Calculated properties

We ran r2SCAN+U shifted to the HSE06 gap on CsCeIn$_{2}$Cl$_{6}$ in R3, #146 and found that its n$_{⊥c}$ (λ = 589 nm) is 1.73 and its index of refraction for c-polarized light (589 nm) is 1.72.

When TlReO$_{4}$ in P2$_{1}$/c, #14 is calculated with r2SCAN shifted to the HSE06 gap, the real part of the refractive index for E ∥ b at 589 nm is 2.09, the n (λ = 589 nm, E at 38° to c) is 2.11 and the n(589 nm) at 39° from the a axis is 2.13.